Computed values

When a surface Si atom (bonded to 4 O; 2.8 Å below the surface's top heavy atom; one of 4 alike) of α-cristobalite SiO2(101) slab carrying 4.9 OCH3 per nm² of surface is calculated with HSE06 ΔSCF on r²SCAN+rVV10 geometries (remark: its lab check passed, but had no case like this), the core-level Si 2p3/2 binding energy (from the vacuum level, calibrated to one measured line) is 107.48 eV and the core-level Si 2p3/2 binding-energy shift (relative to the substrate's own line) is -0.15 eV.
When a surface Si atom (bonded to H, 3 Co and 3 Si, and to Si of the adsorbate; 0.1 Å below the adsorbate-free surface's top heavy atom) beside reacted SiHCl3 (split into Cl2Si (on Co and Si), H (on Si) and Cl (on Co and Si)) on bare CoSi2(111), ending in a Si-Co-Si trilayer (coverage 0.91 per nm²) is calculated with RPBE ΔSCF on r²SCAN+rVV10 geometries (remark: its lab check passed, but had no case like this; other products may be lower), the core-level Si 2p3/2 binding energy (from the Fermi level, calibrated to one measured line) is 99.52 eV and the core-level Si 2p3/2 binding-energy shift (relative to the substrate's own line) is 0.02 eV.
We ran r²SCAN ΔSCF on r²SCAN+rVV10 geometries on a surface Si atom (bonded to 4 Ni and Si, and to C of the adsorbate; level with the adsorbate-free surface's top heavy atom) beside reacted MgCp2 (split into C5H5Mg (on Ni) and C5H5 (on Ni and Si)) on pristine (010) facet of Pnma NiSi (smallest lattice constant b) (coverage 0.89 per nm²) (remark: its lab check passed, but had no case like this; the thin slab distorts; the surface is metastable, as it has a lower form; other products may be lower) and found that its core-level Si 2p3/2 binding energy (from the Fermi level, calibrated to one measured line) is 99.56 eV, its core-level Si 2p3/2 binding-energy shift (relative to the substrate's own line) is -0.01 eV, its initial-state part of the Si 2p3/2 shift (relative to the substrate's own line) is 0.00 eV and its final-state (screening) part of the Si 2p3/2 shift (relative to the substrate's own line) is -0.01 eV.
When a Si atom (in Cl5Si2; bonded to 2 Cl and Si, and to Si of the surface) of reacted Si2Cl6 (split into Cl5Si2 (on Si) and Cl (on Si)) on p(2×2) asymmetric-dimer reconstruction of clean Si(100) (coverage 0.85 per nm²) is calculated with PBEsol ΔSCF on r²SCAN+rVV10 geometries (remark: its lab check passed, but had no case like this; other products may be lower), the core-level Si 2p3/2 binding energy (from the vacuum level of the adsorbate-free surface, calibrated to one measured line) is 106.60 eV and the core-level Si 2p3/2 binding-energy shift (relative to the substrate's own line) is 2.26 eV.